When an In atom (neighbours O at 2.02, 2.05, 2.15, 2.19 and 2.26 Å; nearest metal Ga at 2.88 Å) in amorphous InGaZnO4 of low density (5.24 g/cm³) (defect-free, quenched sample 6) is calculated with r2SCAN meta-GGA (remark: not checked against measurements; a learned potential made the glass), the initial-state In 1s binding-energy shift (relative to its element's mean in the defect-free film) is 0.22 eV.